r2SCAN gives calcium magnesium manganese hydride (CaMg2MnH8) (P-3m1) a ΔE_f of -0.33 eV per atom.
r2SCAN predicts that intermetallic BaPd6In6 (Immm) has a nearest-neighbour Pd–In distance of 2.78 angstrom, a distance between nearest palladium atoms of 2.83 angstrom, a distance between nearest indium atoms of 2.90 angstrom and a nearest-neighbour Ba–In distance of 3.19 angstrom.